{"compound": "ordered Si0.5Ge0.5", "space_group": "P6_3/mmc", "method": "revPBE", "remark": "doubtful: it includes the strain energy of another functional's geometry", "energy relative to the Imm2 structure [meV/atom]": 336.0}